Simulation summary

crystal & system & theory & remark & high-frequency dielectric constant along a & ε$_{∞}$ along b & clamped-ion dielectric constant in the c direction \\
\hline
perovskite BaTiO3 with 1 Y for Ba and 1 Al for Ti in 8 formula units & one quasi-random cell, stress-free, space group Cm, pseudocubic axes a ≤ b ≤ c & DFT (PBEsol) & the same calculation in PBEsol on the r2SCAN+rVV10 structure missed its lab check & 6.01 & 6.01 & 5.65 \\
8-formula-unit KTaO$_{3}$ perovskite supercell with 1 Na substituted for K & stress-free, space group Pm-3m, pseudocubic axes a ≤ b ≤ c & PBEsol on r2SCAN+rVV10 geometries & this method missed its lab check & 5.43 & 5.43 & 5.43 \\
rutile TiO2 with 2 Sc for Ti and 1 W for Ti in 16 formula units & lowest arrangement found, stress-free, space group Cm, the ideal rutile cell's axes a ≤ b & DFT (PBEsol) & the same calculation in PBEsol on the r2SCAN+rVV10 structure missed its lab check; the rutile cell can't hold a distortion that may lower it & 6.80 & 6.80 & 7.92 \\
perovskite SrZrO3 with 1 Sr vacancy and 1 O vacancy in 8 formula units & lowest arrangement found, stress-free, space group Pm, pseudocubic axes a ≤ b ≤ c & DFT (LDA) & the same calculation in PBEsol on the r2SCAN+rVV10 structure missed its lab check & 4.53 & 4.58 & 4.40 \\
perovskite-type BaTiO$_{3}$ in which neodymium replaces 1 of the barium atoms and aluminum replaces 1 of the titanium atoms in 8 formula units & one quasi-random cell, stress-free, space group R3m, pseudocubic axes a ≤ b ≤ c & DFT (PBEsol) & the same calculation in PBEsol on the r2SCAN+rVV10 structure missed its lab check & 6.00 & 6.00 & 6.00 \\
SrHfO$_{3}$ perovskite, Sr site shared with 1 Bi and 1 K per 8 formula units & lowest arrangement found, stress-free, space group Pm, pseudocubic axes a ≤ b ≤ c & DFT (LDA) & the same calculation in PBEsol on the r2SCAN+rVV10 structure missed its lab check & 4.66 & 4.68 & 4.67 \\
anatase TiO$_{2}$ co-doped with 1 W on Ti and 2 N on O sites per 16 formula units & lowest arrangement found, stress-free, space group Pm, the ideal anatase cell's axes a ≤ b & PBEsol on r2SCAN+rVV10 geometries & this method missed its lab check & 6.97 & 7.25 & 6.47 \\
anatase TiO$_{2}$ supercell of 16 formula units with 1 Ga and 1 Sb substituting for Ti & lowest arrangement found, stress-free, space group Pm, the ideal anatase cell's axes a ≤ b & DFT (PBEsol) & the same calculation in PBEsol on the r2SCAN+rVV10 structure missed its lab check & 6.40 & 6.34 & 5.95 \\
rock-salt SrO with 2 Ba for Sr in 16 formula units & one quasi-random cell, stress-free, space group Fmmm, pseudocubic axes a ≤ b ≤ c & DFT (PBEsol) & the same calculation in PBEsol on the r2SCAN+rVV10 structure missed its lab check & 3.93 & 3.93 & 3.93 \\
8-formula-unit BaTiO$_{3}$ perovskite supercell with 4 Pb substituted for Ba & one quasi-random cell, stress-free, space group P42mc, pseudocubic axes a ≤ b ≤ c & DFT (LDA) & the same calculation in PBEsol on the r2SCAN+rVV10 structure missed its lab check & 7.03 & 7.03 & 6.49 \\
defective BaZrO$_{3}$ in the perovskite structure with 1 O vacancy and 1 Zr-site Ca per 8 f.u. & lowest arrangement found, stress-free, space group Pm, pseudocubic axes a ≤ b ≤ c & DFT (PBEsol) & the same calculation in PBEsol on the r2SCAN+rVV10 structure missed its lab check & 4.75 & 4.72 & 4.80 \\
perovskite-type BaTiO$_{3}$ in which neodymium replaces 6 of the barium atoms and aluminum replaces 6 of the titanium atoms in 8 formula units & one quasi-random cell, stress-free, space group Ama2, pseudocubic axes a ≤ b ≤ c & PBEsol on r2SCAN+rVV10 geometries & this method missed its lab check & 5.06 & 5.06 & 5.06 \\
anatase TiO2 with 4 Zn for Ti and 8 Sb for Ti in 12 formula units & lowest arrangement found, stress-free, space group Cm, the ideal anatase cell's axes a ≤ b & PBEsol on r2SCAN+rVV10 geometries & this method missed its lab check & 4.51 & 4.58 & 4.41 \\
TiO$_{2}$/HfO$_{2}$ superlattice (rutile phase, (101) stacking) & 1 and 3 cation planes in turn, stress-free, space group Pc, the ideal rutile cell's axes & DFT (PBEsol) & the same calculation in PBEsol on the r2SCAN+rVV10 structure missed its lab check & 4.94 & 5.03 & 5.65 \\
perovskite BaTiO3 with 2 Bi for Ba and 2 Sc for Ti in 8 formula units & one quasi-random cell, stress-free, space group Cm, pseudocubic axes a ≤ b ≤ c & PBEsol on r2SCAN+rVV10 geometries & this method missed its lab check & 5.82 & 5.82 & 5.35 \\
SrZrO$_{3}$ (perovskite, 8 f.u.) with 1 Sc-for-Zr and 1 Nb-for-Zr substitutions & lowest arrangement found, stress-free, space group P-1, pseudocubic axes a ≤ b ≤ c & PBEsol on r2SCAN+rVV10 geometries & this method missed its lab check & 4.73 & 4.76 & 4.77 \\